Formula & Symmetry & lab value & Theory & Calculated energy gap (T = 300 K) [eV] \\
\hline
Li$_2$ZnTeSe & R3m & - & r2SCAN's gap, shifted by Allen-Heine-Cardona theory (PBEsol) and a learned potential's expansion (of a structure that only it relaxed) & 2.12 \\
rock-salt muriate of potash & - & band gap = 8.5 eV (rock-salt, approximate) & HSE06's gap, shifted by Allen-Heine-Cardona theory (PBEsol) and a learned potential's expansion (of a structure that only it relaxed) & 5.85 \\